First-principles data

r2SCAN+U run on MnCoSr₂O₆ (I4/mmm) finished: site-projected magnetic moment of Co = 2.74 Bohr magnetons, site-projected magnetic moment of Mn = 2.75 Bohr magnetons
r2SCAN+U run on Ba₂NpCmO₆ (C2/m) finished: site-projected magnetic moment of Np = 1.92 Bohr magnetons, μCm = 6.31 Bohr magnetons
DFT (r2SCAN) run on Co₈Mg (I4/mmm) finished: site-projected magnetic moment of Mg = -0.09 Bohr magnetons
DFT (r2SCAN) run on Fe₄MnHf (F4̄3m) finished: site-projected magnetic moment of Hf = -0.56 Bohr magnetons, site-projected magnetic moment of Mn = 3.61 Bohr magnetons, site-projected magnetic moment of Fe = 2.37 Bohr magnetons
r2SCAN+U run on VGaF₆ (R3̄) finished: site-projected magnetic moment of V = 1.55 Bohr magnetons
DFT (r2SCAN) run on BaPtNpO6 (P312) finished: site-projected magnetic moment of Np = 1.06 Bohr magnetons, site-projected magnetic moment of O = -0.05 Bohr magnetons
r2SCAN+U+rVV10 run on CsRb2TiCl6 (Pmmn) finished: site-projected magnetic moment of Ti = 0.83 Bohr magnetons
DFT (r2SCAN) run on CuPt₆Co₅ (Cmmm) finished: site-projected magnetic moment of Cu = 0.07 Bohr magnetons
DFT (r2SCAN) run on InZn₂Sr₃Ba₃ (P6̄2m) finished: site-projected magnetic moment of Ba = 0.04 Bohr magnetons
DFT (r2SCAN) run on PuMgRuRh (F-43m) finished: site-projected magnetic moment of Pu = 4.38 Bohr magnetons, site-projected magnetic moment of Ru = -0.48 Bohr magnetons, site-projected magnetic moment of Rh = -0.23 Bohr magnetons
DFT (r2SCAN) run on Al₂Ir₂CoMnV₂ (P4̄m2) finished: site-projected magnetic moment of V = 0.95 Bohr magnetons, site-projected magnetic moment of Mn = -2.96 Bohr magnetons, site-projected magnetic moment of Co = 1.58 Bohr magnetons
DFT (r2SCAN) run on CuMn2GeS4 (I-42m) finished: site-projected magnetic moment of Mn = 4.12 Bohr magnetons, site-projected magnetic moment of Ge = -0.09 Bohr magnetons, site-projected magnetic moment of S = -0.03 Bohr magnetons
DFT (r2SCAN) run on PdCo₂P (Cmcm) finished: site-projected magnetic moment of Co = 1.17 Bohr magnetons, site-projected magnetic moment of Pd = 0.05 Bohr magnetons, site-projected magnetic moment of P = -0.04 Bohr magnetons
DFT (r2SCAN) run on RhNi₃ (I4/mmm) finished: site-projected magnetic moment of Rh = 0.86 Bohr magnetons
DFT (r2SCAN) run on GaMo4Te4Se4 (F-43m) finished: site-projected magnetic moment of Mo = 0.19 Bohr magnetons
DFT (r2SCAN) run on VCrNaSe₄ (Pm) finished: site-projected magnetic moment of Cr = 2.82 Bohr magnetons, site-projected magnetic moment of V = 1.44 Bohr magnetons
DFT (r2SCAN) run on UHSe (P6̄m2) finished: site-projected magnetic moment of U = 2.26 Bohr magnetons, site-projected magnetic moment of Se = -0.04 Bohr magnetons
r2SCAN+U run on Mn₂Ti₃WP₆O₂₄ (R3) finished: site-projected magnetic moment of W = 1.45 Bohr magnetons
r2SCAN+rVV10 run on U₂LiK₂S₆ (C2/m) finished: site-projected magnetic moment of U = 1.56 Bohr magnetons
DFT (r2SCAN) run on CdAgSrF₆ (C2) finished: site-projected magnetic moment of Ag = 0.59 Bohr magnetons
DFT (r2SCAN) run on Sn₂MgCa₂ (P4/mbm) finished: site-projected magnetic moment of Ca = 0.03 Bohr magnetons, site-projected magnetic moment of Mg = 0.03 Bohr magnetons
DFT (r2SCAN) run on ordered Zr₀.₅Ti₀.₅Mn₂ (R3m) finished: site-projected magnetic moment of Zr = -0.50 Bohr magnetons, site-projected magnetic moment of Ti = -1.16 Bohr magnetons
DFT (r2SCAN) run on RhCrV₂ (P4/mmm) finished: site-projected magnetic moment of V = 1.46 Bohr magnetons, site-projected magnetic moment of Cr = -2.08 Bohr magnetons
DFT (r2SCAN) run on NiCe₂O₂Se₂ (P4̄m2) finished: site-projected magnetic moment of Ce = 0.55 Bohr magnetons, site-projected magnetic moment of Ni = -0.80 Bohr magnetons, site-projected magnetic moment of Se = -0.09 Bohr magnetons
DFT (r2SCAN) run on CdCuCe (P6̄2m) finished: site-projected magnetic moment of Ce = 1.04 Bohr magnetons
DFT (r2SCAN) run on AlNi₁₂Fe₃ (P4/mmm) finished: site-projected magnetic moment of Al = -0.04 Bohr magnetons
DFT (r2SCAN) run on Mn₄GeSe₈ (F4̄3m) finished: site-projected magnetic moment of Mn = 3.81 Bohr magnetons
r2SCAN+U run on Cs3Ag2PuBr9 (P-3m1) finished: site-projected magnetic moment of Ag = -0.14 Bohr magnetons, site-projected magnetic moment of Pu = 4.57 Bohr magnetons
DFT (r2SCAN) run on Sr2Ni2In (Cmmm) finished: site-projected magnetic moment of Ni = 0.29 Bohr magnetons
DFT (r2SCAN) run on GaPt₆Cr (P4/mmm) finished: site-projected magnetic moment of Cr = 3.13 Bohr magnetons
r2SCAN+rVV10 run on C₄H₁₀Cl₄O₂W (Cc) finished: site-projected magnetic moment of W = 1.00 Bohr magnetons
DFT (r2SCAN) run on Rh₂MnSc (P4/mmm) finished: site-projected magnetic moment of Sc = -0.15 Bohr magnetons, site-projected magnetic moment of Mn = 3.97 Bohr magnetons, site-projected magnetic moment of Rh = 0.41 Bohr magnetons